* Li2LaNi (Cmcm), on the lattice of Mg2LaNi: r²SCAN electronic DOS in a window of about ±0.2 eV centered on the Fermi energy 0.782 states/eV per atom
* MnNbC (P$\bar{6}$2m, No. 189), on the lattice of HfMnC: r²SCAN electronic DOS in a window of about ±0.2 eV centered on the Fermi energy 0.626 states/eV per atom
* Co$_{2}$Rh$_{2}$Mo$_{3}$Ta (Fmm2, No. 42): r²SCAN electronic DOS in a window of about ±0.2 eV centered on the Fermi energy 0.706 states/eV per atom
* Sn$_{2}$AgAuPd (P3m1, No. 156): HSE06 electronic DOS in a window of about ±0.2 eV centered on the Fermi energy 0.265 states/eV per atom
* Mo$_{2}$PtSi$_{2}$ (C2/m, No. 12), on the lattice of CoMo2Si2: PBEsol electronic DOS in a window of about ±0.2 eV centered on the Fermi energy 0.621 states/eV per atom
* NiPdSi2 (Pmc21): LAK (remark: doubtful: the average over energy may be far from the value at the Fermi level itself, and can even change the other way) electronic DOS in a window of about ±0.2 eV centered on the Fermi energy 0.256 states/eV per atom
* D022 NbPd3 (I4/mmm): SCAN electronic DOS in a window of about ±0.2 eV centered on the Fermi energy 0.430 states/eV per atom, average Fermi velocity 4.844 10⁵ m/s
* GaZn$_{2}$AuSr (I4mm, No. 107): PBEsol+D3(BJ) electronic DOS in a window of about ±0.2 eV centered on the Fermi energy 0.472 states/eV per atom
* Ir$_{2}$Sc$_{4}$Li (R$\bar{3}$m, No. 166): HSE06 electronic DOS in a window of about ±0.2 eV centered on the Fermi energy 0.701 states/eV per atom
* full-Heusler Fe$_{2}$MnSi, +1.5% biaxial strain in the (001) plane: HSE06 electronic DOS in a window of about ±0.2 eV centered on the Fermi energy 0.392 states/eV per atom, spin polarization near the Fermi level -22.39 %, highest spin moment of any atom 3.086 μB
* MoSrNO$_{2}$ (P4/mmm, No. 123): LDA electronic DOS in a window of about ±0.2 eV centered on the Fermi energy 0.225 states/eV per atom
* AlGa$_{2}$AgLa (I$\bar{4}$m2, No. 119): HSE06 electronic DOS in a window of about ±0.2 eV centered on the Fermi energy 0.200 states/eV per atom